When a neutral Sb antisite on the Y site (Sb(Y)) in Ni4Sb2Y (P42/mnm, #136) (28-atom cell) is calculated with r2SCAN, the density of states within about 0.4 eV of the Fermi energy is 0.760 states/eV per atom.
We ran HSE06 on HfPd9Zn2 (P4/mmm) and found that its density of states within about 0.4 eV of the Fermi energy is 0.603 states/eV per atom.
We ran HSE06 on O2ScSn (R-3m, #166) and found that its density of states within about 0.4 eV of the Fermi energy is 0.110 states/eV per atom.
When Ni15PdSb8Zr8 (P3m1, #156) is calculated with HSE12s, the density of states within about 0.4 eV of the Fermi energy is 0.448 states/eV per atom.
When a neutral Zn vacancy (next to 2 Mo and 8 Zn) in Mo2Zn9Al3 (P-3m1) (42-atom cell) is calculated with PBEsol, the density of states within about 0.4 eV of the Fermi energy is 0.227 states/eV per atom.
When BaBi4Br2O6 (I4/mmm, #139) is calculated with LDA (remark: doubtful), the density of states within about 0.4 eV of the Fermi energy is 0.184 states/eV per atom.
When a neutral Nb antisite on the Mo site (Nb(Mo)) in Hf2Mo3Nb (R-3m, #166) (24-atom cell) is calculated with BLYP, the density of states within about 0.4 eV of the Fermi energy is 0.809 states/eV per atom.
We ran HSEsol on Mo2O4Zn (P-1, #2) and found that its density of states within about 0.4 eV of the Fermi energy is 0.140 states/eV per atom.